Computed values

crystal  space group  system  method  result
NbNaO3  R3m  -0.75% biaxial strain parallel to (0001)  SevenNet-0 (machine-learned potential)  energy relative to the unstrained structure 1.069 meV atom⁻¹; ⟨σ_∥⟩ (tension positive) -1.754 GPa
V2W5N7  Amm2  +3% shear strain between [010] and [001]  PET-MAD-S 1.6 (machine-learned potential)  energy relative to the unstrained structure 4.158 meV atom⁻¹; tangential stress 4.713 GPa